Calculated properties

* a-HfO2 (6.7 OH/nm²), reaction Ru(tmm)(CO)3 → Ru(tmm)(CO)2* + CO (Ru(tmm)(CO)3 = tricarbonyl(trimethylenemethane)ruthenium) at a full inhibitor layer of trimethoxy(propyl)silane (bound by Si(nPr)(OMe)3 + H* → SiC5H13O2* + CH4O; 2.5 per nm²), less one molecule per cell,, 1.19 nm² cell, gas at 10 Pa: transition-state theory on optB88-vdW//r²SCAN+rVV10 (remark: not checked against measurements; one patch of a glass that a learned potential made; with estimated vibrations) log10 of the rate constant from the adsorbed state in s⁻¹ at 250 °C -6.2